{"compound": "Ru(0001) (clean surface)", "system": "surface Ru atom (bonded to 9 Ru, and to 2 C of the adsorbate; 0.1 Å above the adsorbate-free surface's top heavy atom) beside intact adsorbed Mo(C6H6)2, coverage 0.99 per nm²", "method": "r²SCAN+rVV10", "remark": "partly dissociated, with a bond stretched by over 18%; at best metastable, as a reacted form is lower", "lower end of the Ru–Ru bond-length range [Å]": 2.63, "maximum Ru–Ru bond length [Å]": 2.78, "minimum Ru–C bond distance to the adsorbed species [Å]": 2.17, "maximum Ru–C bond distance to the adsorbate [Å]": 2.42}